HSE predicts that Ba₃Lu₄O₉ (No. 155) has a formation energy per atom of -3.29 eV per atom.